Computed values

[harmonic transition-state theory on RPBE//rev-vdW-DF2] cyclo[CH(CH2CH3)CH2CH2CH2CH2CH2]* → cyclo[C(CH2CH3)CH2CH2CH2CH2CH2]* + H* on Mo(321): log10 of the backward rate constant in s⁻¹ (300 °C, per site at unit coverages) = 2.1, log10 of the reaction probability per collision from the gas (300 °C) = -14.7